Task: estimate the harmonic transition-state theory on rev-vdW-DF2 result for the reaction Ru(PhEt)(chd)* → Ru(chd)* + PhEt* on Ru(0001) precovered with 5.0 O per nm² (1.59 nm² cell, PhEt: ethylbenzene, chd: 1,3-cyclohexadiene) (remark: this method missed its lab check on clean surfaces' barriers; DFT didn't follow the whole path; the saddle is mainly another motion than the bond's breaking; may be too fast, as any rise to the separated fragments isn't counted).
Answer: log10 kf(200 °C) in s⁻¹ 2.0, log10 kf(300 °C) in s⁻¹ 3.9 and log10 kf(400 °C) in s⁻¹ 5.3